LaAlO3 (lanthanum aluminum oxide) (No. 11) | PBEsol | density 5.121 g/cm3 | mean nearest-neighbour distance 1.910 Å | lattice constant a 5.620 Å | cell parameter along the b axis 3.894 Å | unit-cell parameter c 6.743 Å | angle β between the conventional lattice vectors a and c 110.0 degrees [observed: LaAlO3 (rhombohedral perovskite, R-3c): density = 6.51 g/cm³]
cubic BiF3 | PBE | conduction-band effective mass 0.55 m_e
NiCdO4 (nickel cadmium oxide) (No. 74), at p = 9 GPa | PBEsol | average volume per atom 12.0 A^3/atom
HfSSe (No. 156) | GW (G₀W₀@PBE) | calculated minimum direct band gap 2.392 eV